Computed values

crystal; space group; theory; result
orthorhombic Ba2SnSTe2Se; #71; PET-MAD-S 1.6 (machine-learned potential); "isotropic shear modulus μ (Hill approximation) 13.86 GPa; E_Hill 36.89 GPa; Poisson's ratio (Hill) 0.331; longitudinal sound velocity v_l (polycrystalline) 3.219 km s⁻¹; S-wave velocity of the polycrystalline material 1.617 km s⁻¹; θ_D from the mean sound velocity 166.7 K"
tetragonal LaIr2Zn2; #139; MACE-MPA-0 (machine-learned potential); "isotropic shear modulus μ (Hill approximation) 18.89 GPa; E_Hill 53.37 GPa; single-crystal elastic constant C11 147.7 GPa; single-crystal elastic constant C12 53.66 GPa; single-crystal elastic constant C13 97.09 GPa; single-crystal elastic constant C33 140.0 GPa"